{"compound": "ordered KMgP0.5As0.5", "space_group": "P4mm", "method": "DFT-PBEsol", "bulk modulus K [GPa]": 31}
{"compound": "LaSc2NSe2", "space_group": "P-3m1", "method": "DFT-HSE06", "bulk modulus K [GPa]": 104}